DFT (r2SCAN) gives MAX-phase niobium germanium carbide a mean Bader basin volume V_Bader of Nb of 13.0 Å3, a mean Bader basin volume V_Bader of Ge of 19.8 Å3 and a mean Bader basin volume V_Bader of C of 11.7 Å3. DFT (r2SCAN) gives Ga1 Sn2 Y1 in I4/mmm, no. 139 a volume-normalised absorption cross-section of a small spherical particle in water over 400–700 nm of 8.3 μm²/μm³ and a volume-normalised absorption cross-section of a small spherical particle in water over 700–1350 nm of 3.0 μm²/μm³. r2SCAN+rVV10 gives Ba6 N1 Pt1 in P-31m, no. 162 a net magnetization of 0.17 μB/atom. DFT (r2SCAN) predicts that B2 Fe1 Mn1 in Pmc2₁, no. 26 has a bulk modulus B0 of 192 GPa. hybrid DFT (HSE06) predicts that Cr2 Mg1 O8 Pb1 in P-3m1, no. 164 has a calculated electronic band gap of 3.63 eV. r2SCAN+rVV10 shifted to the HSE06 gap gives Cs1 Gd2 Li1 S4 in Cmcm, no. 63 a RI (long-wavelength limit) of 2.27, an ε∞ of 5.13, a n(589 nm) of 2.39, a double refraction at long wavelengths of 0.046, a Δn at 589 nm of 0.062 and a constringence of 13. r2SCAN shifted to the HSE06 gap gives Ca1 O6 Rb2 Se2 in R-3m, no. 166 a direct-transition absorption onset at α = 1 × 10⁴ cm⁻¹ of 5.95 eV, a calculated optical absorption onset relative to Eg of 0.07 eV, a direct-transition absorption onset at α = 10 × 10⁴ cm⁻¹ of 5.98 eV, an absorption coefficient at 589 nm from direct transitions of 0.00 per μm and a η_max of an ideal 0.5 μm thick solar cell (direct transitions only) of 0.0 %. hybrid DFT (HSE06) gives C₂H₄BrN₃ in P2₁/c, no. 14 a calculated electronic band gap of 5.29 eV. r2SCAN+rVV10 gives Bi2 Ca1 K2 Yb1 in P-4m2, no. 115 an electron effective mass mn* (density of states) of 0.45 m0, an effective conduction band density of states (300 K) of 7.7e+18 per cm³, a splitting between the lowest and second-lowest conduction bands of 0.83 eV and a ΔE(VB1–VB2) of 0.00 eV. r2SCAN with spin–orbit coupling gives C₄H₄IN₃ in Cmce, no. 64 an energy separation of the spin-split valence bands of 0.00 meV, a spin-splitting parameter α of the valence band of 0.00 eV Å, an energy separation of the spin-split conduction bands of 0.00 meV and a SOC-induced spin-splitting parameter α (conduction band) of 0.00 eV Å. DFT (r2SCAN) predicts that F1 Li2 O2 Sc1 in Pmmn, no. 59 has a Sc 3d PDOS per atom integrated over occupied states of 1.3, a scandium 3d band centre (filled states only, valence band top at zero) of -2.19 eV, an O 2p PDOS per atom integrated over occupied states of 5.1, an oxygen 2p band centre (filled states only, valence band top at zero) of -1.59 eV, a F 2p PDOS per atom integrated over occupied states of 5.8 and a fluorine 2p band centre (filled states only, valence band top at zero) of -3.51 eV. DFT (r2SCAN) gives SrRuZn2Ga in P4/mmm a Bader partial charge averaged over Sr sites of 1.44 e, a Bader partial charge averaged over Ru sites of -1.07 e, a Bader partial charge averaged over Zn sites of -0.12 e and a Bader partial charge averaged over Ga sites of -0.12 e.